Calculated properties

We ran HSE06 (relaxed in HSE06) on a-In-Ga-Zn-O (In:Ga:Zn = 2:1:3) containing an O_i defect (remark: a learned potential made the glass; not checked against measurements; it may sooner change its charge at most sites; a lower hop is often missed) and found that its standard deviation over sites of the lowest single-hop barrier (charge 0, the O-O bond passes to another pair of O) is 0.18 eV.
When an O atom (bonded to 1 In, 1 Ga and 1 Zn; to 1 In, 1 Ga and 2 Zn without the defect; 3.85 Å from the defect) at interstitial H (charge +1; as a hydroxyl; nearest metals Zn at 2.4 Å, Ga at 2.4 Å, Zn at 2.6 Å, In at 2.7 Å and Ga at 2.8 Å) in amorphous In-Ga-Zn oxide (In:Ga:Zn = 1:1:4) is calculated with LAK on r2SCAN geometries (remark: such values missed their lab check; a learned potential made the glass; includes a lasting rearrangement of the glass), the quadrupole coupling C_Q of ¹⁷O is 4.87 MHz.
We ran PBEsol on Os_1 on clean InAs(110) (remark: the same calculation in r2SCAN+rVV10 missed its lab check on metal adatoms; the adatom is metastable, as it's lower once it enters or rearranges the surface) and found that its adsorption energy from the free atom (negative if bound) is -4.467 eV.
When Si2H6* → SiH3SiH2* + H* on Br-precovered, Si-terminated tetragonal MoSi2(112) (6.5 Br/nm²) (lateral cell area: 1.24 nm²) is calculated with r2SCAN+rVV10//rev-vdW-DF2 (remark: not checked against measurements; the surface itself rearranges; the layer rearranges into a higher form than its reference, and a lower one may exist; the layer has a lower arrangement that the search missed), the reaction energy (each species adsorbed separately) is -0.14 eV.
We ran r2SCAN-D4/SMD//B3LYP-D4 on the aqueous cleavage of the Ge-Ge bond of GeH2-Ge on an edge of a ten-atom cage cut from germanium and capped with H, as on a (100) face (a cluster model of germanium) by HF (direct reaction in 1 M etchant without forming an adduct, 3 extra explicit solvent waters) (remark: this method missed its lab check) and found that its Gibbs energy of the reactant complex relative to the separated reactants (25 °C) is 23.9 kJ/mol, its Gibbs energy of the transition state relative to the separated reactants (Ge-F forms, Ge-Ge breaks and 4 H transfers, 25 °C) is 155.4 kJ/mol and its Gibbs energy of the product complex relative to the separated reactants (25 °C) is 50.0 kJ/mol.
We ran LDA on AbbA/CaaC/AccA/CbbC-stacked 4-layer GaS (stacking listed bottom to top, anions in uppercase) (remark: not checked against measurements) and found that its spacing between the facing atomic planes of layers 1 and 2 (from the bottom) is 3.015 Å, its spacing between the facing atomic planes of layers 2 and 3 (from the bottom) is 3.058 Å and its spacing between the facing atomic planes of layers 3 and 4 (from the bottom) is 3.015 Å.
We ran rev-vdW-DF2 on *CH3CH2OH → *CH2CH2OH + *H on N(CH3)2*-precovered Mo(110), 4.5 N(CH3)2* nm⁻² (lateral cell area: 1.12 nm²) (remark: not checked against measurements; the layer rearranges into a higher form than its reference, and a lower one may exist) and found that its reaction energy (each species adsorbed separately) is -0.15 eV.
When Al(CH3)BrCl* on Al-terminated D0₂₃ (tI16) ZrAl3(110) is calculated with rev-vdW-DF2, the shortest bond from adsorbate Al to surface Zr is 2.92 Å, the shortest bond from adsorbate Al to surface Al is 2.98 Å, the shortest bond from adsorbate Br to surface Al is 2.49 Å, the shortest bond from adsorbate Cl to surface Al is 2.35 Å, the Al-Br bond length within the adsorbate is 2.64 Å and the Al-C bond length within the adsorbate is 1.97 Å.
When a free-standing 1.21 nm thick (110) film of Rh (No. 225) (9 atomic planes, ordered array of 9.8 F adatoms per nm² on the upper surface) is calculated with r²SCAN (remark: magnetic here, unlike the bulk, perhaps spuriously; functionals differ widely on its moments), the largest atomic magnetic moment is 1.20 μB, the lowest atomic magnetic moment (negative if opposed to the largest) is -0.14 μB and the net sum of the atomic magnetic moments (per 10-atom cell) is 2.82 μB.
We ran r2SCAN on HSE06 geometries on the gallium-carbon pair (Ga_{Si}–C_{i}) in 4H-CSi (4H polytype, charge 0, spin 1/2, on the quasi-cubic site of Si, about Cs symmetry, nucleus: Si with 4 C at 1.86 to 1.90 Å, 3.27 Å from the atom with the most spin, mean of 2 alike) and found that its net spin on the atom (in its Voronoi cell) is 0.006 electrons.
We ran HSE06 ΔSCF on r2SCAN+rVV10 geometries on an In atom (in C2H6In; bonded to 2 C, and to 2 O of the surface) of the adsorbed product of the step O-H* + InMe3 → O-InMe2* + CH4 on hydroxylated bixbyite In2O3(111) substrate with 3.4 × 10¹⁴ bridging OH groups/cm² (adsorbed at a surface density of 0.56 × 10¹⁴ per cm²) (remark: not checked against measurements; the product may have lower forms) and found that its core-level In 3d5/2 binding-energy shift (relative to In bonded to 3 C in gaseous InMe3) is -1.73 eV.
We ran PBEsol on HSE06 geometries on the aluminum-nitrogen pair (AlGe–NO) in rutile GeO2 (charge +1, spin 1/2, about C1 symmetry, nucleus: Ge with 6 O at 1.82 to 2.03 Å, 2.78 Å from the atom with the most spin) (remark: this charge is never the stable one) and found that its quadrupole coupling eQVzz/h of ⁷³Ge is 19.6 MHz and its net spin on the atom (in its Voronoi cell) is 0.010 electrons.
We ran r2SCAN-D4 on a saddle from the learned potential OrbMol-v2 on the gas-phase protolysis Ir(CH3O)F5 + CH3OH → Ir(CH3O)2F4 + HF (remark: not checked against measurements; DFT didn't confirm this saddle; strong spin-orbit coupling is left out) and found that its transition-state electronic energy relative to the separated reactants (quartet path, step 1 of 2) is -26.9 kJ/mol.
We ran PBEsol on HSE06 geometries on the lanthanum-vacancy pair (LaHf–VO) in HfO4Zr (No. 7) (polar orthorhombic phase, Hf and Zr in alternate (001) planes, charge 0, spin 1/2, on the O site with 2 Hf and 1 Zr at a mean 2.11 Å, about C1 symmetry, nucleus: Hf with 6 O at 2.03 to 2.22 Å, 3.6 Å from the atom with the most spin) (remark: the isotropic part lacks core polarization) and found that its isotropic ¹⁷⁷Hf hyperfine coupling a is 58.3 MHz and its axial ¹⁷⁷Hf hyperfine coupling b (A∥ = a + 2b) is 8.46 MHz.
We ran r2SCAN+rVV10 on perovskite (CaTiO3)_8 containing 1 substitutional Pb at Ca positions (zero-stress geometry, space group Pm, pseudocubic axes labelled so that a ≤ b ≤ c) (remark: not checked against measurements; the perovskite cell's tilts and polarity may come from its cation order; the cell is polar, so this may be a frozen ferroelectric's response; includes local shifts around the defects) and found that its ionic polarization from formal charges is 10.6 μC/cm².
When an In atom (bonded to 5 O at 2.03 to 2.29 Å) in indium zinc oxide (amorphous, 5 In per 1 Zn) (pristine structure from quench run 3) is calculated with HSE06 on r2SCAN geometries (remark: such values missed their lab check, which had only other elements; a learned potential made the glass), the quadrupole coupling C_Q of ¹¹⁵In is -432 MHz.